DFT results

BaAg₂TiF₈ (P2/m, #10) was studied in GGA-PBEsol (remark: doubtful), where its directional harmonic mean hole mass ⟨1/m_h*⟩⁻¹ equals 5.390 m0.
Mg3NSb (Pm-3m) was studied in DFT-LDA, where its atomic volume equals 16 A^3/atom.